Computed values

formula, space group, system, theory, result
TlMgO₆I, P312, pressure: 8 GPa, HLE17, calculated band gap 1.19 eV
stishovite (silica), -, -, non-SCC DFTB (tight binding), energy relative to the P3121 phase 164.2 meV per atom